formula	symmetry	method	volume per atom [Å³/atom]
YScTa2Ir4SbP3	Pm	PET-OMAD-S (machine-learned potential)	18.4
FrNaLiP	Pmn21	r2SCAN	29.4
BaPdCuSi	R3m	PET-OMat-S (machine-learned potential)	22.7
Pb4MgSe4S	I4	PET-MAD-S 1.6 (machine-learned potential)	27.6
Y2ScGe2	P4/mbm	SevenNet-0 (machine-learned potential)	23.3
1T-NbS2	P-3m1	r2SCAN+D3(BJ)	19.3
LaZnGa3	I-4m2	MACE-MPA-0 (machine-learned potential)	20.2
BaLa2O2	I4/mmm	MACE-MPA-0 (machine-learned potential)	33.6